formula & case & theory & remark & quadrupole coupling C_Q of ¹⁷O [MHz] \\
\hline
low-density a-InGaZnO4 model with ρ = 4.75 g·cm⁻³ & O atom (bonded to 2 In, 1 Ga and 1 Zn; 3.91 Å from the defect) at interstitial H (charge +1; as a hydroxyl; nearest metals In at 2.6 Å, In at 2.6 Å, In at 3.0 Å, Ga at 3.0 Å and Zn at 3.3 Å) & LAK on r²SCAN geometries & such values missed their lab check; a learned potential made the glass & -2.82 \\